Simulation summary

formula; case; functional; average bond length for the stretching mode [Å]
α-cristobalite SiO2(101) surface with 4.9 single silanol groups per nm²; "band of the Si-O stretch of OH bonded to Si (mixed with the bend of OH bonded to Si; motion of the slab's own bonds; 8 modes per cell) at the reacting site before the step O-H* + HfI4 → O-HfI3* + HI, in-plane cell area of 1.6 nm²"; rev-vdW-DF2; 1.644